Computed values

amorphous InGaZnO4 (cooled at 3 K/ps), O atom (bonded to 2 In, 1 Ga and 1 Zn; 2.70 Å from the defect) at an O vacancy holding one H (charge -1; as H on metal; the missing O was bonded to 2 Ga and 1 Zn; nearest metals Zn at 1.4 Å, Ga at 1.4 Å, Ga at 2.0 Å, Zn at 3.4 Å and Zn at 3.7 Å) by HSE06 on r2SCAN geometries (remark: such values missed their lab check; a learned potential made the glass; it may ionize in a larger cell; metals trap two of the electrons, and in HSE06 such forms are almost never as stable as charge +1) → electric quadrupole coupling constant C_Q of the O-17 nucleus 2.66 MHz